Calculated properties

## W3Ge2Si4 (100) (space group Fmm2), d_slab = 6.9 Å
PBE results
remark: doubtful: it includes the strain energy of another functional's geometry
surface formation energy: 2.03 J/m²

## RuZnB4 (110) (space group Pmm2), d_slab = 4.9 Å
PBE results
surface formation energy: 0.69 J/m²